Crystal, System, Method, Mean length of its Si-C bonds to the surface (before the kick) [Å], Si-H bond length within the group (before the kick) [Å], Total Bader charge of the group (before the kick) [e]
(0001)-oriented 4H-SiC surface bearing one H per top Si atom, "recoil ejection of SiH from the surface, kick 50° from the outward normal at a random open azimuth to the group SiH as a whole, which has 3 Si-C bonds to the surface and whose Si lies 1.49 Å below the highest atom, 0.98 nm² cell at 0 K", r2SCAN, 1.88, 1.49, 2.05